Calculated properties

Within transition-state theory on ωB97M-V//r2SCAN+rVV10, the reaction N-H* + SiH2(NHtBu)2 → N-SiH2(NHtBu)* + tBuNH2 (first ligand exchange) on β-Si₃N₄(0001) terminated with 6.0 NH₂ and 6.0 NH groups per nm² (1.50 nm² slab cell) (remark: r2SCAN+rVV10 missed its lab check on barriers) is found to have a log10[k(100 °C)/s⁻¹], starting from the adsorbed state of -8.2, a log10[k(200 °C)/s⁻¹], starting from the adsorbed state of -3.9, a log10[k(300 °C)/s⁻¹], starting from the adsorbed state of -1.1 and a log10[k(400 °C)/s⁻¹], starting from the adsorbed state of 0.9.
The etch step (*Ge)(*GeH)2GeH + HF(g) + NH3(g) → (*Ge)(*GeH)2GeF + H2(g) + NH3(g) (HF replacing H, with NH3 as the proton's relay) on H-terminated Ge(110) (one H per surface Ge atom) (periodic slab with a lateral area of 1.36 nm²) was studied in transition-state theory on r2SCAN+rVV10 (remark: this method missed its lab check on barriers), where its log base 10 of the per-second reaction rate constant of the adsorbed species at 25 °C equals -9.4, its log base 10 of the per-second reaction rate constant of the adsorbed species at 250 °C equals -0.4 and its log base 10 of the per-second reaction rate constant of the adsorbed species at 600 °C equals 4.4.
Within transition-state theory on rev-vdW-DF2//r2SCAN+rVV10, the reaction H* + H* → H2(g) (recombinative desorption) at the two atoms of one dimer (Ge-H and Ge-H) on Cl-terminated Si(001)-(2×1) except at the reaction site (2.36 nm² slab cell) (remark: r2SCAN+rVV10 missed its lab check on barriers) is found to have a log k (base 10, s⁻¹), 400 °C of -1.0, a log k (base 10, s⁻¹), 600 °C of 2.4, a log k (base 10, s⁻¹), 800 °C of 4.5 and a log k (base 10, s⁻¹), 1000 °C of 6.0.
The etch step (*O)3SiH + HF(g) + H2O(g) → (*O)3SiF + H2(g) + H2O(g) (HF replacing H, with H2O as the proton's relay) on low-cristobalite SiO₂(101) carrying 4.9 single silanol (≡Si–OH) sites per nm² (periodic slab with a lateral area of 1.63 nm²) was studied in transition-state theory on HSE06-D3(BJ)//r2SCAN+rVV10 with a CCSD(T) cluster correction (remark: r2SCAN+rVV10 missed its lab check on barriers), where its log base 10 of the per-second reaction rate constant of the adsorbed species at 25 °C equals -14.5, its log base 10 of the per-second reaction rate constant of the adsorbed species at 250 °C equals -3.4 and its log base 10 of the per-second reaction rate constant of the adsorbed species at 600 °C equals 2.4.
The reaction GeH3C4H9(g) → GeH2C4H9* + H* (dissociative adsorption) at the two atoms of one dimer (bare Si and bare Si) on otherwise Cl-covered Si(001)-2×1 (2.36 nm² cell) was studied in transition-state theory on HSE06-D3(BJ)//r2SCAN+rVV10 with a ωB97M-V cluster correction (remark: r2SCAN+rVV10 missed its lab check on barriers), where its log10[k(400 °C)/s⁻¹], starting from the adsorbed state equals 10.1, its log10[k(600 °C)/s⁻¹], starting from the adsorbed state equals 10.7, its log10[k(800 °C)/s⁻¹], starting from the adsorbed state equals 11.2 and its log10[k(1000 °C)/s⁻¹], starting from the adsorbed state equals 11.4.
Within transition-state theory on ωB97M-V//r2SCAN+rVV10, the reaction O-H* + MoF6 → O-MoF5* + HF (first ligand exchange) on hydroxylated monoclinic HfO₂(1̄11) with 2.3×10¹⁴ cm⁻² terminal and 2.3×10¹⁴ cm⁻² bridging OH groups (1.31 nm² slab cell) (remark: r2SCAN+rVV10 missed its lab check on barriers; other bonds change too) is found to have a log10[k(100 °C)/s⁻¹], starting from the adsorbed state of 1.8, a log10[k(200 °C)/s⁻¹], starting from the adsorbed state of 4.3, a log10[k(300 °C)/s⁻¹], starting from the adsorbed state of 5.9 and a log10[k(400 °C)/s⁻¹], starting from the adsorbed state of 7.0.